## Pd5Eu (P6/mmm, no. 191), +1% (0001) biaxial strain
PBEsol results
net magnetic moment: 1.09 μB/atom

## Zn2Cu4MnMg (P4/mmm, no. 123), -1.5% (100) biaxial strain
r²SCAN results
net magnetic moment: 0.00 μB/atom

## MgCuZn2O4 (I-42m), on the lattice of MgCdZn2O4
TM results
net magnetic moment: 0.12 μB/atom

## Co2Cu3Mo (P-6m2, no. 187)
LDA results
net magnetic moment: 0.54 μB/atom